Computed values

At the DD-RSH-CAM level, Br on O's site in ferroelectric LiNbO3 [R3c] shows a distance from the Br atom to its nearest neighbour, Li (charge 0) of 2.29 Å, a displacement of the Br atom from the lattice site (charge 0) of 0.41 Å, a distance from the Br atom to its nearest neighbour, Li (charge -1) of 2.29 Å and a displacement of the Br atom from the lattice site (charge -1) of 0.36 Å.